rSCAN predicts that beta-WSnO4 (remark: doubtful: it includes the strain energy of another functional's geometry) has a formation energy of -2.00 eV per atom. In the lab, WSnO4 (phase not stated) shows a formation enthalpy of -1163 kJ/mol (298 K).

DFT-r2SCAN predicts that Co3 Ni3 W2 in R32 has a formation energy of 0.11 eV per atom.